DFT results

Q: What does rev-vdW-DF2//r²SCAN+rVV10 give for the reaction HfCl4 → HfCl3* + Cl* on a-HfO2 (6.7 OH/nm²) (A = 1.19 nm² per cell) (remark: not checked against measurements; one patch of a glass that a learned potential made)?
A: The reaction energy (from the separated reactants to the adsorbed products) is -2.12 eV.

Task: estimate the r²SCAN+rVV10 result for the reaction [C4H9S]* + Zr(NMe2)4 → NMe2* + [C4H9S]Zr(NMe2)3 (Zr(NMe2)4 = tetrakis(dimethylamido)zirconium) at a full inhibitor layer of butanethiol (bound by BuSH → C4H9S* + ½ H2; 5.6 per nm²) on clean TiN(100) (A = 1.78 nm² per cell) (remark: not checked against measurements; from a constrained structure, not a true saddle; the reference layer relaxed to a lower form).
Answer: transition-state energy (relative to the separated reactants) 5.62 eV and activation barrier (from the adsorbed state) 6.18 eV

Q: What does RPBE on r²SCAN geometries give for V replacing Mo at the peak of the γ-surface path for a 1/2[1-11] displacement on (110) in cubic Mo [Im-3m] (remark: not checked against measurements)?
A: The segregation energy (on the site nearest the fault plane, negative if bound) is 0.071 eV and the segregation energy (on the lowest site near the fault, negative if bound) is 0.015 eV.

Q: What does ωB97M-V//ωB97X-D3(BJ) give for gaseous BCl2(OEt) (name: dichloro(ethoxy)borane) (remark: not checked against measurements)?
A: The vertical ionization energy is 11.34 eV and the adiabatic ionization energy is 10.61 eV.

Q: What does r²SCAN give for a Zn atom (bonded to 4 O; 3.30 Å from the defect) at an O vacancy holding two H (charge 0; as two H on metals; the missing O was bonded to 1 In and 3 Zn; nearest metals Zn at 1.9 Å, In at 2.0 Å, Zn at 2.1 Å, Zn at 2.9 Å and Zn at 3.1 Å) in low-density a-InGaZnO4 model with ρ = 4.75 g·cm⁻³ (remark: not checked against measurements; a learned potential made the glass; with the core hole its sign may differ)?
A: The initial-state Zn 1s binding-energy shift (relative to its element's mean in the defect-free film) is -0.31 eV and the initial-state Zn 1s binding-energy shift (relative to the same atom without the defect) is -0.12 eV.

Task: estimate the RPBE//r²SCAN+rVV10 result for the reaction InCl3* + PMe3(g) → InCl3(PMe3)* at a top In atom (originally bonded to 5 O) on (111)-oriented bixbyite In2O3 with a clean surface (surface area of 1.78 nm² per cell) (remark: not checked against measurements; a state may be metastable; the last uptake includes an O atom's return to its site).
Answer: reaction energy of the ligand's uptake -0.84 eV

Task: estimate the harmonic transition-state theory on RPBE//rev-vdW-DF2 result for the reaction Me-amd* + NH3* → HMe-amd* + NH2* on Ru(10-15) (HMe-amd: N,N'-dimethylacetamidine, Me-amd: N,N'-dimethylacetamidinate).
Answer: log10 of the forward rate constant in s⁻¹ (200 °C, per site at unit coverages) 2.1, log10 of the forward rate constant in s⁻¹ (300 °C, per site at unit coverages) 3.7, log10 of the forward rate constant in s⁻¹ (400 °C, per site at unit coverages) 4.9 and log10 of the backward rate constant in s⁻¹ (300 °C, per site at unit coverages) 7.0

Task: estimate the r²SCAN result for the (a+c)-type threading dislocation in hexagonal InN [P63mc] (Burgers vector 1/3⟨11-23⟩, line along [0001], glide plane (1-100), core structure: 5/7 ring, dipole array with cores 21 Å apart) (remark: not checked against measurements; the cell has little or no gap, so it may not be converged).
Answer: shortest In-N bond (at the core) 2.09 Å and longest In-N bond (at the core) 2.43 Å

Task: estimate the LAK on r²SCAN geometries result for an O atom (bonded to 1 In and 3 Zn; 3.07 Å from the defect) at an O vacancy holding one H (charge +1; as H on metal; the missing O was bonded to 1 In and 3 Zn; nearest metals Zn at 1.7 Å, In at 2.1 Å, Zn at 2.2 Å, Zn at 2.5 Å and Zn at 3.1 Å) in amorphous In-Zn oxide (In:Zn = 1:3) (remark: such values missed their lab check; a learned potential made the glass).
Answer: quadrupole coupling C_Q of ¹⁷O 1.75 MHz

Task: estimate the PBE0-D3(BJ)//ωB97X-D3(BJ) result for gaseous RuCl2(NH2)⁺ (triplet, cation of: amidodichlororuthenium) (remark: the singlet is spin-contaminated, so the true gap is probably about twice this).
Answer: electronic energy of the singlet relative to the triplet 0.27 eV

Task: estimate the r²SCAN-D4/SMD//B3LYP-D4 result for the reaction in water of the HF2⁻ anion with the silicon nitride model compound Si(NHSiH3)(OH)2-NHSiH3 to break the Si–N bond (with 3 extra explicit water molecules and 1 M etchant, via an associative route) (remark: this method missed its lab check; ωB97M-V's Si-N barriers are far below those from measured etch rates).
Answer: Gibbs energy barrier at 25 °C (largest rise from the reactants or any minimum reached first) 48.5 kJ/mol and log10 of the Eyring rate per bond in s⁻¹ (25 °C, 1 mol/L of etchant) 4.3

Q: What does PBEsol (partly with r²SCAN force constants) + T-matrix and Boltzmann transport give for a Zn interstitial in cubic C [Fd-3m] (defect charge -1, spin moment 1 μ_B, phonon-electron scattering not included) (remark: the same calculation in r2SCAN missed its lab check on dopants that give free carriers; leaves out scattering by the defect's spin or reorientation; rough, as it's largely extrapolated to long waves; from a small supercell, whose images affect the defect strongly)?
A: The lattice thermal conductivity at 300 K (1e21 defects/cm³) is 136 W/(m K).